Computed values

Compound & System & Functional & Mean distance from N to 3 Zn neighbours (for the defect's N, 72-site cell, one k-point) [Å] & Net spin moment [μB] \\
\hline
zinc oxide (ZnO) & N replacing O complexed with Ag replacing Zn, charge state 0, C1 symmetry & r2SCAN meta-GGA & 1.954 & 2 \\